Calculated properties

At the r2SCAN meta-GGA level, an O atom (bonded to 2 Ga and 1 Zn; 2.79 Å from the defect) at an O vacancy holding two H (charge 0; as two H on metals; the missing O was bonded to 1 In, 1 Ga and 2 Zn; nearest metals Ga at 1.9 Å, Zn at 2.2 Å, In at 2.4 Å, Zn at 2.5 Å and Ga at 3.5 Å) in amorphous InGaZnO4 (cooled at 3 K/ps) (remark: not checked against measurements; a learned potential made the glass; with the core hole its sign may differ) shows an initial-state ΔBE(O 1s) vs. the O mean in the defect-free film of 0.17 eV and an initial-state O 1s core-level binding energy shift relative to the same atom in the defect-free structure of 0.00 eV.
At the r2SCAN with HSE06 band edges level, carbon on the beryllium site (C_{Be}) in bromellite (beryllium monoxide) (in the growth that favours it most, with chemical potentials relative to the elements of 0 eV for C and -3.79 eV for Be) (remark: not checked against measurements) shows a formation energy E_f of the defect with charge +2 for a Fermi level at the top of the valence band of -3.44 eV, a formation energy E_f of the defect with charge +1 for a Fermi level at the top of the valence band of 1.58 eV, a formation energy E_f of the defect with charge 0 for a Fermi level at the top of the valence band of 6.58 eV, a formation energy E_f of the defect with charge -1 for a Fermi level at the top of the valence band of 12.58 eV, a formation energy E_f of the defect with charge -2 for a Fermi level at the top of the valence band of 18.54 eV and a formation energy ΔE_f with the Fermi level at the center of the bandgap of 6.12 eV.
At the ωB97M-V//r2SCAN+rVV10 level, the reaction O-H* + SiH2(NHtBu)2 → O-SiH2(NHtBu)* + tBuNH2 (first ligand exchange) on α-phase Al₂O₃(0001) surface after hydroxylation, with an areal density of bridging OH of 15.3 nm⁻² (1.37 nm² cell) (remark: r2SCAN+rVV10 missed its lab check on barriers; a higher saddle may lie on the way) shows a barrier height referenced to the adsorbed state of 1.17 eV, a saddle-point energy relative to the separated reactants of 0.01 eV, an E_b,rev referenced to the adsorbed products of 1.41 eV and an overall reaction barrier, maximum energy rise from any state to a subsequent state, including product desorption of 1.17 eV.
At the r2SCAN meta-GGA level, tantalum diffusing by the vacancy mechanism in copper dialuminide (CuAl₂) in I4/mcm, #140 (on Al's site, paired with a vacancy of Al, rich limits set by the pure elements or spontaneous vacancies, ignoring other compounds) (remark: this method missed its lab check; diffusion in real samples may be far faster) shows a diffusion activation energy at the equilibrium vacancy concentration under Cu-rich conditions of 1.99 eV and a diffusion activation energy at the equilibrium vacancy concentration under Al-rich conditions of 2.23 eV.
At the PBEsol ΔSCF on HSE06 geometries level, an O atom (bonded to 1 Ga at 1.83 Å and 2 In at 2.02 to 2.21 Å; 2.8 Å from the defect's centre; 5.1 Å into the amorphous InGaZnO4 from the interface) at an O vacancy (charge +2; 5.2 Å into the amorphous InGaZnO4 from the interface) in a stack of amorphous HfO₂ on an amorphous InGaZnO₄ substrate (remark: atoms' shifts narrowly missed their lab check; one small model of the interface; includes a wider rearrangement of the stack; atoms move off their sites) shows a XPS binding-energy shift of O 1s from the same atom's defect-free value of 0.82 eV, an initial-state O 1s binding energy shift relative to the same atom in the defect-free structure of 0.72 eV and an O 1s ΔBE, final-state part (with defect minus without, same atom) of 0.10 eV.
According to HSE06 ΔSCF on r2SCAN geometries, As on Si's site next to interstitial O in alpha-quartz SiO2 in P3221 (charge -1, atom: O with 1 Si at 1.70 Å and 1 As at 1.79 Å, part of the defect) (remark: such values missed their lab check) has a ΔE_B(O 1s) relative to the perfect crystal of -2.46 eV.
At the r2SCAN meta-GGA level, a complex of hydrogen with a Ge dangling bond (back-bonded to 2 Ge + 1 O) in the near-interface region of SiO₂ on Ge(001) (0.6 Å into the Ge from interface 1) (remark: one site in one model; shallow levels aren't counted; a lower structure may be missing) shows a stable charge q for E_V ≤ E_F ≤ E_C of Ge of 0.00 e.
According to B2GP-PLYP-D3(BJ)//ωB97X-D3(BJ), gaseous SrI (name: strontium monoiodide) (remark: not checked against measurements; the neutral has a lower form) has a vertical IE of 5.58 eV, an adiabatic ionization energy of 5.61 eV and an adiabatic electron affinity (EA_a) of 1.23 eV.
According to rev-vdW-DF2, CHC adsorbed on Ru(0001) precovered with 3.9 CO per nm² (1.02 nm² cell) has a closest C(ads)–Ru(surf) contact of 1.97 angstrom, a C–C bond length in the adsorbate of 1.40 angstrom and an intramolecular C–H bond length of the adsorbed species of 1.09 angstrom.
According to r2SCAN+rVV10, an O atom (bonded to H and Si, and to Ru of the surface) of intact adsorbed SiMe3(OH) on pristine RuAl (110) facet (coverage 1.00 per nm²) has an internuclear distance of the oxygen-hydrogen bond of 0.96 angstrom, an internuclear distance of the oxygen-silicon bond of 1.69 angstrom, an adsorbate–substrate bond distance d(O–Ru) of 2.27 angstrom and a vertical position with respect to the top non-H surface atom prior to adsorption of 2.4 angstrom.
At the ωB97M(2)//PBE0-D3(BJ) level, the gas-phase reaction Hf(tBu)(NMe2)3 → Hf(NMe2)3 + tBu (remark: not checked against measurements) shows a bond dissociation energy at 298 K (as an enthalpy) of 291.3 kJ/mol.
According to r2SCAN meta-GGA, a missing lutetium atom on the L12 Al₃Lu(100) surface terminated by a mixed aluminum–lutetium layer (ideal cut, lowest-energy termination) (remark: this method missed its lab check on pure metals' adatoms; uses lower magnetic states in which it wasn't relaxed) has a migration barrier of 2.57 eV and an activation energy Q for diffusion, formation plus migration, at exact stoichiometry and 300 °C of 3.16 eV.
At the r2SCAN-D4//PBE0-D3(BJ) level, the gas-phase reaction TeH(NHtBu) → TeH + NHtBu (remark: not checked against measurements; spin-orbit coupling is treated only roughly) shows a bond dissociation energy at 298 K (as an enthalpy) of 174.7 kJ/mol.
At the HSE06+rVV10 on r2SCAN+rVV10 geometries level, one Zr atom on free-standing monolayer 1H-MoS2 with Nb in place of one Mo (remark: not checked against measurements; assumes that the spin changes freely) shows a penetration barrier through the sheet from the landing site of 2.80 eV.
According to transition-state theory on r2SCAN+rVV10 (no better than guessing on published processes), the initial uptake of MoO2Cl2 with no inhibitor on bare tetragonal W2N(001), of the β-Mo2N type versus amorphous HfO2 with 6.7 OH per nm² (precursor at 10 Pa) (remark: this method missed its lab check on sticking probabilities; first steps on ideal surfaces, not a film's selectivity; one patch of a glass that a learned potential made; the slab has a lower form; this approach missed its lab check on selectivity; uptake on W2N(001) may be too high) has a log₁₀ of the uptake-rate ratio of W₂N(001) to HfO₂ at 250 °C of 0.0, a log₁₀ of the uptake-rate ratio of W₂N(001) to HfO₂ at 400 °C of 0.0 and a log₁₀ of the uptake-rate ratio of W₂N(001) to HfO₂ at 550 °C of 0.0.
According to rev-vdW-DF2, the band of the antisymmetric deformation of CH3 bonded to Si (2 modes per cell) at the reacting site after the step SiH3CH3(g) → SiH2CH3* + H* (at neighbouring atoms of two dimers in one row (bare Si and bare Ge)) on bare Si(001) slab with the (2×1) reconstruction (2.4 nm² cell) (remark: not checked against measurements; the product may have lower forms) has an infrared intensity per cell for polarization perpendicular to the surface of 0.0 km/mol.
According to GGA-PBEsol, a 5-atom Cu cluster on the β-Si₃N₄(10-10) surface with NH₂ and NH groups at 4.5 and 4.5 per nm², respectively (lowest form found, unreacted with the surface) (remark: the same calculation in r2SCAN+rVV10 missed its lab check; may include a change of the surface itself) has a −E_form per atom of the adsorbed cluster, relative to isolated adatoms (positive = stable) of 1.42 eV.
According to a mean-field microkinetic model on RPBE//rev-vdW-DF2 (worse than guessing on published processes), thermal ALD growth of Mo on the Mo(110) surface by alternating (C5H5)2MoH2 and O₃ pulses (doses: 10 Pa for 2 s then 100 Pa for 10 s, with 5 s purges) (remark: this model missed its lab check; the model has no sink for the precursor's carbon, so any that stays limits growth; saturation is unsure, as dense layers rebuild the surface; self-limited growth) has a net Mo atom uptake per ALD cycle at 300 °C of 1.3 atoms/nm² and a net Mo atom uptake per ALD cycle at 400 °C of 1.3 atoms/nm².
According to r2SCAN+rVV10, a free-standing (001) film of 8 cation layers cut from tetragonal (P42/nmc) Hf0.5Zr0.5O2 (indexed on a 3.6 × 3.6 × 5.2 Å cell, Hf and Zr in alternate planes, with 2 × (O replaced by 2 F) on each face per 26 Å² cell) (remark: not checked against measurements; the film left that phase as it relaxed, and what it became depends on the search) has a half the slab's total excess 2D stress along the 5.06 Å lattice vector (tensile positive) of 0.98 N/m, a half the slab's total excess 2D stress perpendicular to the 5.06 Å lattice vector (tensile positive) of -5.52 N/m and an absolute excess shear stress per surface along the 5.06 Å lattice vector of 0.02 N/m.
According to ωB97M-V//ωB97X-D3(BJ), gaseous TiOBr2 (name: dibromooxotitanium) (remark: not checked against measurements; unsure, as CCSD(T) disagrees) has an anion vertical electron detachment energy (VEDE) of 3.09 eV.
At the r2SCAN meta-GGA level, a-SiO₂ (1 OH : 6 Si) with a single Cu interstitial (charge +1, mean over cells' lowest sites) (remark: the glass is a bond-switching model) shows an electrons lost by Cu according to Bader charge analysis of 0.75 e and a total magnetic moment of 0 μ_B.
According to GGA-PBEsol, tetragonal ZrO₂ (P42/nmc) with cation sites 6.25% occupied by Ge and O sites 3.12% vacant, uncompensated (stress-free, one quasi-random Zr30Ge2O62 cell) (remark: the same calculation in r2SCAN+rVV10 missed its lab check) has an energy relative to the polar o-phase (Pca2_1) of -12.7 meV per formula unit.
According to ωB97M-V//ωB97X-D3(BJ), the gas-phase dissociative ionization e⁻ + Sn(OH)(Me-amd) → Sn(OH)⁺ + Me-amd + 2 e⁻ (Me-amd: N,N'-dimethylacetamidinato) (remark: not checked against measurements) has a thermochemical threshold at 0 K of 10.16 eV.
According to PBEsol ΔSCF on r2SCAN+rVV10 geometries, a surface Ir atom (bonded to 9 Ir, and to Ru of the adsorbate; level with the adsorbate-free surface's top heavy atom; one of 2 alike) beside reacted RuCp2 (split into C10H8Ru (on Ir) and 2 × H (on Ir)) on clean Ir(111) surface (coverage 0.98 per nm²) (remark: its lab check passed, but had no case like this; other products may be lower) has an Ir 4f7/2 binding energy (referenced to the Fermi level, calibrated to one measured line) of 60.38 eV and an Ir 4f7/2 relative binding energy (substrate line set to zero) of -0.43 eV.